First-principles data

compound	symmetry	theory	formation energy [eV per atom]
Pr$_3$Si$_2$S$_8$I	C2/c, no. 15	r2SCAN+rVV10	-1.71
cubic BAs	F$\bar{4}$3m, no. 216	B3LYP	-0.04